{"compound": "[IrCl3(H2O)3] dissolved in water", "system": "octahedral, spin multiplicity 1", "method": "ωB97M-V/SMD//B3LYP-D4 with no outer waters", "lowest Ir–Cl Wiberg bond index": 0.47, "max Wiberg BO for Ir–Cl bonds": 0.58, "min. Ir–O(aqua) Wiberg bond order (WBO)": 0.29, "largest Ir–O(water) Wiberg bond index": 0.38}